crystal & symmetry & system & method & result \\
\hline
W2Si3O12 & P321 & - & r2SCAN meta-GGA & ΔHf -2.65 eV per atom \\
Th2Ta2ON4S2 & I4/mmm & temperature: 300 & r2SCAN meta-GGA & c-axis κ_lat at room temperature from first-principles Boltzmann transport (r²SCAN) 4.23 W/(m·K) \\